Compound, System, Method, Distance from the phosphorus centre to a ligand sulfur atom [Å], Angle between two P–S bonds [°]
gaseous PS2, name: phosphorus disulfide, ωB97X-D3(BJ), 1.898, 133
gaseous P(SH)2⁺, "singlet, cation of: bis(sulfanyl)phosphorus", ωB97X-D3(BJ), 2.000, 100